Crystal & Case & Functional & Remark & Result \\
\hline
pristine monoclinic HfO$_2$($\bar{1}$11) & one impact of a neutral 35 eV Ar atom, target at 0 K, bombarded at normal incidence, line of incidence 0.80 Å from O (1.2 Å below the surface) and 1.59 Å from Hf (1.2 Å below), depth zero at the highest host atom, negative on the vacuum side & r2SCAN molecular dynamics & one trajectory, not a mean & depth of the projectile (at 1 fs) -2.92 Å; depth of the projectile (at 6 fs) -2.27 Å; depth of the projectile (at 11 fs) -1.62 Å; depth of the projectile (at 16 fs) -0.97 Å; depth of the projectile (at 21.3 fs) -0.33 Å; depth of the projectile (at 29.2 fs) 0.39 Å \\
bare Si(100), with buckled dimers (p(2×2)) & one impact of a neutral 50 eV Ar atom, incident along the normal, on a line that passes 1.79 Å from Si at the top and 0.84 Å from Si 1.4 Å below the top, slab at 0 K, depths below the host's highest atom, negative above it & r2SCAN molecular dynamics & one trajectory, not a mean & depth of the projectile (at 27.3 fs) 0.54 Å; depth of the projectile (at 74.9 fs) 2.10 Å; depth of the projectile (at 207 fs) 1.98 Å; depth of the projectile (at 279 fs) -0.12 Å; depth of the projectile (at 357 fs) -2.56 Å \\
clean W(100) & one impact of a neutral 25 eV He atom, θ = 0° from the surface normal, impact parameter b = 0.53 Å (W, top layer) and 1.73 Å (W, depth 1.5 Å), T$_{slab}$ = 0 K, depth = 0 at the topmost host atom, negative above & r2SCAN molecular dynamics & one trajectory, not a mean & depth of the projectile (at 0.4 fs) -3.47 Å; depth of the projectile (at 2.2 fs) -2.82 Å; depth of the projectile (at 4.1 fs) -2.17 Å; depth of the projectile (at 6 fs) -1.52 Å; depth of the projectile (at 8.5 fs) -0.84 Å; depth of the projectile (at 11.1 fs) -0.91 Å \\
F- and NH-containing amorphous Si$_3$N$_4$ after atomic rearrangement & one impact of a neutral 25 eV Ar atom, target at 0 K, bombarded at normal incidence, line of incidence 0.33 Å from H (1.0 Å below the surface) and 0.78 Å from N (1.8 Å below), depth zero at the highest host atom, negative on the vacuum side & r2SCAN molecular dynamics & one trajectory, not a mean; a learned potential made the glass & depth of the projectile (at 37.5 fs) 1.17 Å; depth of the projectile (at 49.7 fs) 1.71 Å; depth of the projectile (at 82 fs) 2.55 Å; depth of the projectile (at 161.3 fs) 1.34 Å; depth of the projectile (at 227.8 fs) -0.43 Å; depth of the projectile (at 271.7 fs) -1.66 Å \\
graphite(0001) surface & one impact of a neutral 14 eV Ar atom, incident angle 60° (0° = normal), undeflected path 1.74 Å from one C and 1.03 Å from a second, both in the top layer, sample at 0 K, depths referenced to the topmost host atom, negative outward & r2SCAN molecular dynamics & one trajectory, not a mean & depth of the projectile (at 1.3 fs) -3.45 Å; depth of the projectile (at 9.2 fs) -3.12 Å; depth of the projectile (at 17.1 fs) -2.80 Å; depth of the projectile (at 25.1 fs) -2.49 Å; depth of the projectile (at 33.3 fs) -2.20 Å; depth of the projectile (at 41.9 fs) -2.00 Å \\
single layer of MoS$_2$ & one impact of a neutral 25 eV He atom, projectile launched perpendicular to the surface, aimed to miss one top-layer sulfur atom by 1.44 Å and another by 1.89 Å, 0 K target, depths taken from the highest host atom, negative above it & r2SCAN molecular dynamics & one trajectory, not a mean & depth of the projectile (at 0.4 fs) -2.57 Å; depth of the projectile (at 2.3 fs) -1.92 Å; depth of the projectile (at 4.1 fs) -1.27 Å; depth of the projectile (at 6.1 fs) -0.62 Å; depth of the projectile (at 7.3 fs) -0.24 Å; depth of the projectile (at 8.2 fs) 0.02 Å \\
clean Cu(111) & one impact of a neutral 25 eV H atom, θ$_i$ = 0° from the normal, aim point 0.1 Å off the topmost Cu, impact parameter b = 0.10 Å (top Cu) and 1.36 Å (Cu, 2.1 Å deep), T$_{slab}$ = 0 K, depth = 0 at the topmost host atom, positive downward & r2SCAN molecular dynamics & the pseudopotentials make the closest collision's repulsion too high; one trajectory, not a mean; leaves out the loss to the electrons, which may be larger & depth of the projectile (at 5.3 fs) -1.62 Å; depth of the projectile (at 6.2 fs) -2.21 Å \\
chlorine-terminated Si$_{0.5}$Ge$_{0.5}$ (100) in the 2×1 reconstruction with singly capped dimer atoms & one impact of a neutral 25 eV Ar atom, incident along the normal, on a line that passes 0.53 Å from Cl 2.0 Å above the top and 1.22 Å from Ge at the top, slab at 0 K, depths below the host's highest atom, negative above it & r2SCAN molecular dynamics & one trajectory, not a mean & depth of the projectile (at 1.2 fs) -5.66 Å; depth of the projectile (at 7.1 fs) -5.01 Å; depth of the projectile (at 13 fs) -4.36 Å; depth of the projectile (at 19.3 fs) -3.72 Å; depth of the projectile (at 25.7 fs) -3.23 Å; depth of the projectile (at 29.6 fs) -3.07 Å \\
amorphous SiO2 with 4.1 Si-CH3 per nm² & one impact of a neutral 25 eV Ar atom, incident along the normal, aimed at a point 0.1 Å from the highest Si atom, on a line that passes 1.28 Å from H 1.7 Å above the top and 1.40 Å from C 0.8 Å above the top, slab at 0 K, depths below the host's highest atom, negative above it & r2SCAN molecular dynamics & one trajectory, not a mean; a learned potential made the glass & depth of the projectile (at 37.2 fs) -0.98 Å; depth of the projectile (at 54.2 fs) -1.04 Å; depth of the projectile (at 70.6 fs) -1.53 Å; depth of the projectile (at 85.6 fs) -2.02 Å; depth of the projectile (at 116 fs) -3.01 Å; depth of the projectile (at 130.8 fs) -3.50 Å \\
clean Pt(111) & one impact of a neutral 4 eV Xe atom, incident angle 45° (0° = normal), undeflected path 1.17 Å from one Pt and 1.94 Å from a second, both in the top layer, sample at 0 K, depths referenced to the topmost host atom, negative outward & r2SCAN molecular dynamics & one trajectory, not a mean & depth of the projectile (at 149.3 fs) -2.00 Å; depth of the projectile (at 179.3 fs) -2.11 Å; depth of the projectile (at 215.3 fs) -2.46 Å; depth of the projectile (at 251.3 fs) -2.89 Å; depth of the projectile (at 323.3 fs) -3.78 Å; depth of the projectile (at 359.3 fs) -4.22 Å \\
clean Mo(110) & one impact of a neutral 15 eV Ar atom, θ$_i$ = 0° from the normal, aim point 0.1 Å off the topmost Mo, impact parameter b = 0.10 Å (top Mo) and 1.47 Å (Mo, 2.1 Å deep), T$_{slab}$ = 0 K, depth = 0 at the topmost host atom, positive downward & r2SCAN molecular dynamics & one trajectory, not a mean & depth of the projectile (at 1.3 fs) -4.19 Å; depth of the projectile (at 8.9 fs) -3.54 Å; depth of the projectile (at 16.6 fs) -2.89 Å; depth of the projectile (at 24.3 fs) -2.24 Å; depth of the projectile (at 35 fs) -1.57 Å; depth of the projectile (at 55.1 fs) -2.13 Å \\